First-principles data

Li₂Ta₅Ru₃Ir₃Al₂Sn₃ (223̄) surface [C2] by DFT-r2SCAN (remark: may be polar) => specific surface energy 2.2 J/m^2
CuAl2O4 [I41/amd], (110) surface by r²SCAN+U => ionisation energy 6.2 eV
In₈Ga₃AlAs₁₂ [I4̄] by HSEsol => computed electronic band gap Eg with SOC included 0.68 eV, ρ_calc 5.52 g/cm3, energy above the convex hull of competing phases 9 meV atom⁻¹
Cd₂AuAlS₄ (101) surface [I4̄2m] by DFT-r2SCAN => specific surface energy 0.3 J/m^2
Hf₂₄In₇Ga₈B₂₄ [P6̄2m] by DFT-r2SCAN => ρ_calc 10.67 g/cm3, energy above the convex hull of competing phases 59 meV atom⁻¹, cohesion energy 6.16 eV atom⁻¹, DOS at the Fermi level 0.25 per eV per atom
Fe₉Ga (211) surface [P4/m] by DFT-r2SCAN => specific surface energy 2.5 J/m^2
Li2WO2(OH)4 [C2/m] by r²SCAN+D4 => magnetic moment per atom 0.0 μ_B/atom
SnGe3Si [Cm] by r²SCANh => computed VBM–CBM gap 1.2 eV
TlAlO2 [R32] by DFT-HSE06 => computed VBM–CBM gap 3.4 eV
TiAsTe₄ [Cm] by r²SCAN+D4 => surface energy weighted by Wulff facet area fractions 0.26 J/m^2, fractional area of the dominant set of symmetry-equivalent faces on the Wulff polyhedron 37 %, flatness of the Wulff construction 1.66, elongation of the equilibrium morphology 1.42, sphericity of the Wulff shape 0.83, formation energy of a 5 nm nanoparticle -0.322 eV atom⁻¹
Na2ScHf2As3S2 [I4/mmm] by r²SCAN+rVV10 => B0 74 GPa
tetragonal Mo₅Si₃ (101) surface by DFT-r2SCAN => WF 4.4 eV